DFT results

C14 MgCo2, (10-10)-oriented surface, Mg2Co termination above 2 Co
functional: DFT-r2SCAN
tensile surface stress averaged over directions: 1.0 N/m

Cd2GeP4 in Pnma, (100)-oriented surface, Cd2GeP2 termination above 2 P
functional: DFT-r2SCAN
tensile surface stress averaged over directions: 0.3 N/m

MnPt in P4/mmm, (001)-oriented surface, half a layer of Mn termination above Pt
functional: DFT-r2SCAN
tensile surface stress averaged over directions: 0.6 N/m

Li3Pd in Fm-3m, (111)-oriented surface, half a layer of Li termination above Li and Pd
functional: DFT-r2SCAN
tensile surface stress averaged over directions: 0.9 N/m

CuMoO4-III in P-1, (001) surface, ending in O over O and Mo
functional: DFT-r2SCAN
tensile surface stress averaged over directions: -1.0 N/m

PrMn2Si2 in I4/mmm, (103)-oriented surface, Mn termination above Si
functional: DFT-r2SCAN
tensile surface stress averaged over directions: 0.6 N/m

Ag2CdSnS4 in Pc, (010)-oriented surface, AgCdS2 termination above SnS
functional: r2SCAN+rVV10
tensile surface stress averaged over directions: 0.3 N/m

Zr4C3N in Pm-3m, (110)-oriented surface, half a layer of Zr2C2 termination above Zr2CN
functional: DFT-r2SCAN
tensile surface stress averaged over directions: 0.5 N/m

TiMnSi2 in Pbam, (100)-oriented surface, Ti3Si2 termination above 2 Si
functional: DFT-r2SCAN
tensile surface stress averaged over directions: 0.6 N/m

thiospinel CuV2S4, (111)-oriented surface, half a layer of V termination above Cu
functional: DFT-r2SCAN
tensile surface stress averaged over directions: -0.4 N/m

Ba3LaTe4 in Cmmm, (110)-oriented surface, half a layer of Ba termination above 2 Te
functional: r2SCAN+rVV10
tensile surface stress averaged over directions: 0.1 N/m

LaPd2As2 in I4/mmm, (001) surface, ending in half a plane of La over As
functional: DFT-r2SCAN
tensile surface stress averaged over directions: 1.0 N/m

C5H9CdClN2S3 in P-1, (-111)-oriented surface, 3 H termination above H
functional: r2SCAN+rVV10
tensile surface stress averaged over directions: 0.2 N/m

MnNi4 in I4/m, (101) surface, ending in half a plane of Mn over Ni
functional: DFT-r2SCAN
tensile surface stress averaged over directions: 2.1 N/m

Sc4Bi3Te in Cmmm, (110) surface, ending in half a plane of BiTe over 2 Sc
functional: r2SCAN+rVV10
tensile surface stress averaged over directions: -0.2 N/m

TaNb2Mo3 in P4/mmm, (100)-oriented surface, half a layer of Mo termination above TaNb2
functional: DFT-r2SCAN
tensile surface stress averaged over directions: 1.6 N/m

Nb2PdS6 in C2/m, (40-1) surface, ending in S over S, Nb, S and Pd
functional: r2SCAN+rVV10
tensile surface stress averaged over directions: 0.5 N/m

TmZnSn2 in P4/nmm, (100)-oriented surface, TmZnSn2 termination above TmZnSn2
functional: DFT-r2SCAN
tensile surface stress averaged over directions: 0.8 N/m

BaRh2Si9 in C2/c, (010)-oriented surface, half a layer of Si termination above Ba
functional: DFT-r2SCAN
tensile surface stress averaged over directions: 1.2 N/m

DyB2C2 in P4/mbm, (101)-oriented surface, half a layer of Dy termination above BC
functional: DFT-r2SCAN
tensile surface stress averaged over directions: 1.5 N/m

Pt2AuAl in P4/mmm, (100) surface, ending in half a plane of Pt over AuAl
functional: DFT-r2SCAN
tensile surface stress averaged over directions: 2.2 N/m

SmAuSn in P63mc, (10-10)-oriented surface, half a layer of Sm termination above AuSn
functional: DFT-r2SCAN
tensile surface stress averaged over directions: -0.1 N/m

Ti2Rh in I4/mmm, (101)-oriented surface, Ti termination above Rh
functional: DFT-r2SCAN
tensile surface stress averaged over directions: 2.9 N/m

La2HfSe5 in Pnma, (100)-oriented surface, Se termination above Se and 2 La
functional: DFT-r2SCAN
tensile surface stress averaged over directions: 0.0 N/m